DFT results

Task: estimate the r2SCAN result for Al3MgGeN5 in P21, monoclinic.
Answer: volume 10.9 Å³ per atom